Calculated properties

We ran DFT-r2SCAN on the bismuth aluminum oxide BiAlO3 (space group R-3c) and found that its energy separation ΔE to the next valence band is 0.18 eV.
We ran r2SCAN+rVV10 on Li2ZrCl6 (space group P-31c) and found that its energy separation ΔE to the next valence band is 0.10 eV.
When C22H28Br2N4O2PtS2 (space group P-1) is calculated with r2SCAN+rVV10, the energy separation ΔE to the next valence band is 0.04 eV.
We ran DFT-r2SCAN on the copper gallium zirconium sulfide CuGaZrS3 (space group Cmcm) and found that its energy separation ΔE to the next valence band is 0.25 eV.
When C10H10CdCl2N2 (space group P21/c) is calculated with r2SCAN+rVV10, the energy separation ΔE to the next valence band is 0.00 eV.
When Ac2NI2Cl (space group Ibam) is calculated with r2SCAN+rVV10, the energy separation ΔE to the next valence band is 0.00 eV.
We ran DFT-r2SCAN on the strontium titanium oxide Sr2Ti3O8 (space group C2/m) and found that its energy separation ΔE to the next valence band is 0.11 eV.
We ran DFT-r2SCAN on CdPt(PO4)2 (space group C2/m) and found that its energy separation ΔE to the next valence band is 0.62 eV.
We ran r2SCAN+rVV10 on RbIO2Cl2 (space group Cmcm) and found that its energy separation ΔE to the next valence band is 0.00 eV.
We ran r2SCAN+rVV10 on C12H13NO2 (space group P21) and found that its energy separation ΔE to the next valence band is 0.02 eV.
When the lithium strontium iridium hydride LiSrIrH6 (space group F-43m) is calculated with DFT-r2SCAN, the energy separation ΔE to the next valence band is 0.00 eV.
When Mg4(CN2)N2 (space group Pnma) is calculated with DFT-r2SCAN, the energy separation ΔE to the next valence band is 0.00 eV.